Q: What does ωB97M-V//ωB97X-D3(BJ) give for the gas-phase dissociation Se(OH)(OMe)⁻ → Se(OMe)⁻ + OH (remark: not checked against measurements)?
A: The ΔE of dissociation at 0 K is 1.73 eV.